Crystal & System & Functional & Remark & Formation energy from the bulk rutile polymorph (P42/mnm) [meV per cation] & Relative energy of the corresponding bulk phase (bulk rutile, P42/mnm, taken as zero) [meV per cation] \\
\hline
self-supporting (001)-cut sheet of tetragonal anatase (I41/amd) TiO$_2$ made up of 6 layers of cations & pristine surfaces, 2D lattice optimized, areas of the initial as-cut cell & HSE06 on r²SCAN+rVV10 geometries & not checked against measurements; these methods wrongly put other TiO2 phases below rutile & 165.6 & -91.7 \\